{"compound": "ZrHfLiN3", "space_group": "C2/m, no. 12", "method": "SCAN", "remark": "doubtful: it includes the strain energy of another functional's geometry", "energy of mixing from LiHf2N3 and LiZr2N3 in the P-3m1 structure [meV/atom]": 2.291}